Crystal & System & Method & Remark & Solute segregation energy, referenced to a substitutional site in bulk Ru (negative values favour segregation) [eV] \\
\hline
zirconium at the (101̄1)[12̄10] symmetric tilt grain boundary in hcp ruthenium & Ru-site substitution at the loosest site, GB area per solute 0.66 nm² & r2SCAN & this method missed its lab check & -0.59 \\